DFT results

- W5Mo3 (Pmm2), neutral Mo vacancy (next to 6 Mo and 2 W), 32-atom cell, W-rich: r²SCAN E_form 3.5 eV
- hexagonal HfZr2N3 (P-6m2), neutral vacant zirconium site (site 2 of 3), 48-atom host supercell, chemical potentials taken from the elemental phases: PET-OMAD-S (machine-learned potential) E_form 5.3 eV
- tetragonal BaZn2GaP (I4mm), neutral gallium on the zinc site, 25-atom host supercell, chemical potentials taken from the elemental phases: HSE (remark: doubtful: it includes the strain energy of another functional's geometry) E_form 0.2 eV
- Ga2TeSe, neutral Se vacancy in a sheet, 32-atom cell, from the pure elements: PET-OMat-S (machine-learned potential) E_form 2.6 eV
- monoclinic MnC6N6H8O2 (C2/m), neutral vacant oxygen site, 46-atom host supercell, chemical potentials taken from the elemental phases: r²SCAN (remark: doubtful: it includes the strain energy of another functional's geometry) E_form 1.9 eV
- monoclinic TaSi7C8 (Cm), neutral vacant silicon site (site 6 of 7), 32-atom host supercell, chemical potentials taken from the elemental phases: vdW-DF-cx (remark: doubtful: it includes the strain energy of another functional's geometry) E_form 5.6 eV
- trigonal MnNiCl6 (P-31m), neutral chlorine self-interstitial, 24-atom host supercell, chemical potentials taken from the elemental phases: r²SCAN+rVV10 E_form 1.0 eV
- orthorhombic Yb5Ag3 (Fmmm), neutral interstitial nitrogen, Yb-rich limit, 32-atom supercell: GGA-PBEsol (remark: doubtful) E_form -2.3 eV